| crystal | case | functional | mean nearest-neighbour (NN) spacing [Å] | distance between the outermost atomic planes [Å] | cell parameter a [Å] | b [Å] | mean distance between the copper site and the 6 closest atoms [Å] |
|---|---|---|---|---|---|---|---|
| CuCaCl4 | nanosheet | DFT-PBEsol | 2.440 | 2.753 | 3.817 | 6.401 | 2.454 |